According to DFT (r2SCAN), Li2PbF6 [R3] has a computed lowest direct band-gap energy E_dir of 4.077 eV.

At the DFT-PBEsol level, Sr3MoO6 [No. 14] ((100) plane strained biaxially by +2%, remaining dimensions unchanged) shows an electron band mass of 0.98 m_0.